Calculated properties

gas-phase abstraction Pt(MeCp)(CH3)3 + CF3 → Pt(cyclo[C(CH2)CHCHCHCH])(CH3)3 + CHF3; PW6B95-D3(BJ)//ωB97X-D3(BJ) (remark: the same calculation in ωB97M-V missed its lab check on transition metals' reaction enthalpies); reaction enthalpy at 298 K -58.5 kJ/mol
sapphire (Al<sub>2</sub>O<sub>3</sub>), aluminum-site tantalum (Ta<sub>Al</sub>), charge 0, spin 1, about C3 symmetry, nucleus: Al with 6 O at 1.81 to 1.99 Å, 3.25 Å from the atom with the most spin, mean of 3 alike; r2SCAN on HSE06 geometries; quadrupole coupling eQVzz/h of ²⁷Al -3.44 MHz; net spin on the atom (in its Voronoi cell) 0.006 electrons
pristine NiSi(010) in the Pnma setting with b as the smallest lattice parameter, C atom (bonded to H and 2 C, and to Ni of the surface) of intact adsorbed CoCp2, θ = 0.89 nm⁻²; r2SCAN ΔSCF on r2SCAN+rVV10 geometries (remark: not checked against measurements; the thin slab distorts; the surface is metastable, as it has a lower form; partly dissociated, with a bond stretched by over 18%; a bond of the surface opens); core-level C 1s binding-energy shift (relative to C bonded to 4 H in gaseous CH4, after adding the adsorbate-free surface's work function) -1.94 eV; initial-state part of the C 1s shift (relative to C bonded to 4 H in gaseous CH4, after adding the adsorbate-free surface's work function) 2.23 eV; final-state (screening) part of the C 1s shift (relative to C bonded to 4 H in gaseous CH4, after adding the adsorbate-free surface's work function) -4.17 eV
zinc-blende-type AlN alloyed with Be and Ge at cation fractions of 25% and 25%, respectively, zero stress, one Al<sub>24</sub>Be<sub>12</sub>Ge<sub>12</sub>N<sub>48</sub> special quasirandom structure (SQS); PBEsol (remark: not checked against measurements); energy relative to the wurtzite phase 14.8 meV per formula unit